{"formula": "isolated neutral Mg–Zn diatomic system", "case": "sign convention: + for a positive Zn end, state: lowest found", "xc": "scalar-relativistic r2SCAN", "dipole moment (1.1 Å apart) [D]": -0.42, "dipole moment (1.2 Å apart) [D]": -0.41, "dipole moment (1.3 Å apart) [D]": -0.42, "dipole moment (1.4 Å apart) [D]": -0.44, "dipole moment (1.5 Å apart) [D]": -0.47, "dipole moment (1.6 Å apart) [D]": -0.51}
{"formula": "isolated neutral K–Sn diatomic system", "case": "sign convention: + for a positive Sn end, state: lowest found", "xc": "scalar-relativistic r2SCAN", "dipole moment (0.25 Å apart) [D]": 2.31, "dipole moment (0.3 Å apart) [D]": 2.87, "dipole moment (0.35 Å apart) [D]": 3.14, "dipole moment (0.4 Å apart) [D]": 3.68, "dipole moment (0.45 Å apart) [D]": -3.35, "dipole moment (0.5 Å apart) [D]": -3.62}
{"formula": "gaseous BH2N(C(CH3)(NCH(CH3)2))(CH(CH3)2)", "xc": "ωB97X-D3(BJ)", "dipole moment [D]": 3.83}
{"formula": "gaseous Zn(C10H22N2)Cl2 (C10H22N2 has SMILES CN(C)C1CCCCC1N(C)C)", "case": "from the crystal with space group P21/c, 4 formula units per primitive cell, an ordered model of a disordered crystal", "xc": "rev-vdW-DF2", "dipole moment [D]": 9.55, "mean Zn-Cl bond length [Å]": 2.196, "mean Zn-N bond length [Å]": 2.160}
{"formula": "isolated neutral Si–Hg diatomic system", "case": "sign convention: + for a positive Hg end, state: lowest found", "xc": "scalar-relativistic r2SCAN", "dipole moment (2 Å apart) [D]": 1.70, "dipole moment (2.2 Å apart) [D]": 1.86, "dipole moment (2.4 Å apart) [D]": 1.92}
{"formula": "gaseous GeMe2Cl2", "case": "name: dichlorodimethylgermane", "xc": "ωB97M-V without VV10//ωB97X-D3(BJ)", "dipole moment [D]": 3.14}
{"formula": "isolated neutral Cr–Tl diatomic system", "case": "sign convention: + for a positive Tl end, state: lowest found", "xc": "scalar-relativistic r2SCAN", "dipole moment (0.7 Å apart) [D]": -2.30, "dipole moment (0.8 Å apart) [D]": -2.05, "dipole moment (0.9 Å apart) [D]": -2.20, "dipole moment (1 Å apart) [D]": -2.74, "dipole moment (1.1 Å apart) [D]": 0.93, "dipole moment (1.2 Å apart) [D]": 0.05}
{"formula": "gaseous BMe2(tBu)", "xc": "PBE0-D3(BJ)", "dipole moment [D]": 0.14, "HOMO energy [eV]": -7.66, "calculated HOMO-LUMO gap [eV]": 7.38, "zero-point energy [kJ/mol]": 520.4, "standard entropy at 298 K [J/(mol K)]": 407, "harmonic wavenumber of the strongest infrared band [cm-1]": 1325}
{"formula": "gaseous Al(NHMe)3", "xc": "PBE0-D3(BJ)", "dipole moment [D]": 0.16, "HOMO energy [eV]": -6.18, "calculated HOMO-LUMO gap [eV]": 5.83, "zero-point energy [kJ/mol]": 427.6, "standard entropy at 298 K [J/(mol K)]": 433, "harmonic wavenumber of the strongest infrared band [cm-1]": 1160}
{"formula": "gaseous AlH2(tBu)", "xc": "PBE0-D3(BJ)", "dipole moment [D]": 0.65, "HOMO energy [eV]": -6.94, "calculated HOMO-LUMO gap [eV]": 5.57, "zero-point energy [kJ/mol]": 349.1, "standard entropy at 298 K [J/(mol K)]": 361, "harmonic wavenumber of the strongest infrared band [cm-1]": 1893}
{"formula": "isolated neutral B–Zr diatomic system", "case": "sign convention: + for a positive Zr end, state: lowest found", "xc": "scalar-relativistic r2SCAN", "dipole moment (0.125 Å apart) [D]": 0.57, "dipole moment (0.15 Å apart) [D]": 0.50, "dipole moment (0.2 Å apart) [D]": 0.49, "dipole moment (0.25 Å apart) [D]": 0.60, "dipole moment (0.3 Å apart) [D]": 0.28, "dipole moment (0.35 Å apart) [D]": -0.03}
{"formula": "gaseous CH3CCC(CH3)O", "xc": "PBE0-D3(BJ)", "dipole moment [D]": 3.87, "HOMO energy [eV]": -7.55, "calculated HOMO-LUMO gap [eV]": 6.15, "zero-point energy [kJ/mol]": 246.3, "standard entropy at 298 K [J/(mol K)]": 354}
{"formula": "gaseous Sn(tBu)4", "xc": "PBE0-D3(BJ)", "dipole moment [D]": 0.00, "HOMO energy [eV]": -6.52, "calculated HOMO-LUMO gap [eV]": 6.27, "zero-point energy [kJ/mol]": 1273.8, "standard entropy at 298 K [J/(mol K)]": 657, "harmonic wavenumber of the strongest infrared band [cm-1]": 3001}
{"formula": "gaseous RhH(Me-amd)(SiH3)(CO)2", "case": "Me-amd: N,N'-dimethylacetamidinate", "xc": "ωB97X-D3(BJ)", "dipole moment [D]": 3.87}
{"formula": "isolated neutral Zn–Y diatomic system", "case": "sign convention: + for a positive Y end, state: lowest found", "xc": "scalar-relativistic r2SCAN", "dipole moment (1.2 Å apart) [D]": 5.57, "dipole moment (1.3 Å apart) [D]": 4.76, "dipole moment (1.4 Å apart) [D]": 3.95, "dipole moment (1.5 Å apart) [D]": 3.20, "dipole moment (1.6 Å apart) [D]": 2.34, "dipole moment (1.8 Å apart) [D]": 2.12}
{"formula": "gaseous BEtCl2", "case": "name: dichloro(ethyl)borane", "xc": "ωB97M-V without VV10//ωB97X-D3(BJ)", "dipole moment [D]": 1.47}
{"formula": "isolated neutral Mn–Nb diatomic system", "case": "sign convention: + for a positive Nb end, state: lowest found", "xc": "scalar-relativistic r2SCAN", "dipole moment (0.6 Å apart) [D]": 1.65, "dipole moment (0.7 Å apart) [D]": -0.80, "dipole moment (0.8 Å apart) [D]": -0.44, "dipole moment (0.9 Å apart) [D]": -0.04, "dipole moment (1 Å apart) [D]": 0.17, "dipole moment (1.1 Å apart) [D]": 0.32}
{"formula": "isolated neutral Ca–Kr diatomic system", "case": "sign convention: + for a positive Kr end, state: lowest found", "xc": "scalar-relativistic r2SCAN", "dipole moment (1.2 Å apart) [D]": 0.61, "dipole moment (1.3 Å apart) [D]": -0.55, "dipole moment (1.4 Å apart) [D]": -0.71, "dipole moment (1.5 Å apart) [D]": -0.49, "dipole moment (1.6 Å apart) [D]": -0.08, "dipole moment (1.8 Å apart) [D]": 1.00}
{"formula": "isolated neutral Ge–Pb diatomic system", "case": "sign convention: + for a positive Pb end, state: lowest found", "xc": "scalar-relativistic r2SCAN", "dipole moment (1.4 Å apart) [D]": 0.67, "dipole moment (1.5 Å apart) [D]": 0.74, "dipole moment (1.6 Å apart) [D]": 0.79, "dipole moment (1.8 Å apart) [D]": 0.88, "dipole moment (2 Å apart) [D]": 0.75, "dipole moment (2.2 Å apart) [D]": 0.92}
{"formula": "isolated neutral He–Sc diatomic system", "case": "sign convention: + for a positive Sc end, state: lowest found", "xc": "scalar-relativistic r2SCAN", "dipole moment (0.05 Å apart) [D]": 0.69, "dipole moment (0.07 Å apart) [D]": 1.00, "dipole moment (0.1 Å apart) [D]": 1.10, "dipole moment (0.125 Å apart) [D]": 1.03, "dipole moment (0.15 Å apart) [D]": 0.54, "dipole moment (0.2 Å apart) [D]": 0.36}
{"formula": "gaseous ZnCl(NC4H8)", "case": "name: chloro(pyrrolidino)zinc", "xc": "ωB97M-V without VV10//ωB97X-D3(BJ)", "dipole moment [D]": 2.33}
{"formula": "gaseous SiCl3(CH2CH2CH2)", "xc": "ωB97X-D3(BJ)", "dipole moment [D]": 1.95}
{"formula": "gaseous Mo(dmae)2", "case": "name: bis(2-dimethylaminoethoxo)molybdenum", "xc": "ωB97M-V without VV10//ωB97X-D3(BJ)", "remark": "a ground state's spin is unsure", "dipole moment [D]": 0.34}
{"formula": "gaseous SiCl2(CH3)(CH2CH2CH3)", "xc": "ωB97X-D3(BJ)", "dipole moment [D]": 2.40}